DFT results

* Sn3Ti3CoSeS (space group P-6): MACE-MPA-0 (machine-learned potential) lowest q = 0 optical phonon frequency ν_opt (minus sign if imaginary) -54.54 cm^-1
* silver rhenium fluoride Ag2ReF6 (space group P-3m1): SevenNet-0+D3(BJ) (machine-learned potential) (remark: doubtful: it relaxed to a cell whose proportions differ from the given one's by over 8%) lowest q = 0 optical phonon frequency ν_opt (minus sign if imaginary) -85.01 cm^-1
* Cs-Hg-Bi compound CsHg4Bi3 (space group P4/mmm): PET-OMat-S (machine-learned potential) lowest q = 0 optical phonon frequency ν_opt (minus sign if imaginary) 14.09 cm^-1
* Ta-Rh-Co compound TaRhCo4 (space group F-43m): MACE-MPA-0 (machine-learned potential) lowest q = 0 optical phonon frequency ν_opt (minus sign if imaginary) 96.58 cm^-1
* titanium silicide TiSi (space group Cmmm): MACE-MPA-0 (machine-learned potential) lowest q = 0 optical phonon frequency ν_opt (minus sign if imaginary) 147.7 cm^-1
* C20H8S2 (space group P21/c), at 3 GPa: rVV10 lowest q = 0 optical phonon frequency ν_opt (minus sign if imaginary) 29.87 cm^-1
* L10 FeNi (space group P4/mmm), under 2 GPa: EAM (force field) lowest q = 0 optical phonon frequency ν_opt (minus sign if imaginary) 384.2 cm^-1
* MgRhCo2C (space group P4/mmm): SevenNet-0 (machine-learned potential) lowest q = 0 optical phonon frequency ν_opt (minus sign if imaginary) 102.8 cm^-1
* scandium chromium germanide ScCr2Ge2 (space group I4/mmm): DFT-HSE06 lowest q = 0 optical phonon frequency ν_opt (minus sign if imaginary) 85.29 cm^-1
* Ta-Mo compound Ta3Mo5 (space group P4/mmm): DFT-HSE06 lowest q = 0 optical phonon frequency ν_opt (minus sign if imaginary) 60.51 cm^-1
* YTaPb (space group P4/nmm): HISS lowest q = 0 optical phonon frequency ν_opt (minus sign if imaginary) 64.60 cm^-1
* Ir-Co-In compound IrCoIn2 (space group P4/mmm): MACE-MPA-0 (machine-learned potential) lowest q = 0 optical phonon frequency ν_opt (minus sign if imaginary) 108.0 cm^-1
* Ru-Co-Ga compound Ru3Co2Ga5 (space group R-3m): MACE-MPA-0 (machine-learned potential) lowest q = 0 optical phonon frequency ν_opt (minus sign if imaginary) 80.97 cm^-1
* Y2InGaAl3P7 (space group Cm): PET-OMat-S+D3(BJ) (machine-learned potential) lowest q = 0 optical phonon frequency ν_opt (minus sign if imaginary) 17.49 cm^-1
* Gd-Co-Sn compound GdCoSn2 (space group Cmmm): MACE-MPA-0 (machine-learned potential) lowest q = 0 optical phonon frequency ν_opt (minus sign if imaginary) -32.86 cm^-1
* zinc-blende AlAs (space group F-43m), -3% biaxial strain in the (001) plane, other dimensions held: DFT-PBEsol lowest q = 0 optical phonon frequency ν_opt (minus sign if imaginary) 376.9 cm^-1, average ε∞ 9.268, zero-frequency electronic refractive index (directional average) 3.044, birefringence n∥ − n⊥ relative to the optic axis 0.029; vs observed: unstrained AlAs (F-43m): electronic permittivity 8.16 (300 K), refractive index 3.2 (300 K)
* Sc4AsS3 (space group I4/mmm): MACE-MPA-0 (machine-learned potential) lowest q = 0 optical phonon frequency ν_opt (minus sign if imaginary) 101.1 cm^-1
* ordered LaBi2O4Br0.5Cl0.5 (space group I4/mmm): MACE-MPA-0 (machine-learned potential) lowest q = 0 optical phonon frequency ν_opt (minus sign if imaginary) 25.31 cm^-1
* Ag-Pd compound Ag6Pd (space group R-3): DFT (LDA) lowest q = 0 optical phonon frequency ν_opt (minus sign if imaginary) 103.6 cm^-1
* V-Pd-Pt compound V4Pd3Pt (space group Fmm2): MACE-MPA-0 (machine-learned potential) lowest q = 0 optical phonon frequency ν_opt (minus sign if imaginary) 74.93 cm^-1
* CsCdP3O6 (space group R3): DFT-PBEsol lowest q = 0 optical phonon frequency ν_opt (minus sign if imaginary) 64.55 cm^-1, average ε∞ 3.462, zero-frequency electronic refractive index (directional average) 1.861, birefringence n∥ − n⊥ relative to the optic axis -0.009
* Ba-In compound Ba2In (space group P-62m): DFT-PBEsol lowest q = 0 optical phonon frequency ν_opt (minus sign if imaginary) 37.71 cm^-1
* Mg3Zn3Se4Te2 (space group P3m1): DFT-PBEsol lowest q = 0 optical phonon frequency ν_opt (minus sign if imaginary) 20.23 cm^-1
* ZnHf4In5 (space group P4/mmm): DFT-PBEsol lowest q = 0 optical phonon frequency ν_opt (minus sign if imaginary) 20.97 cm^-1